Calculated properties

We ran r2SCAN on the (10-10) surface of BaCo2Al9 [P6/mmm] (no spin) and found that its work function is 3.43 eV. We ran r2SCAN on the (10-14) surface of HfZrC2 [R-3m] and found that its work function is 4.13 eV.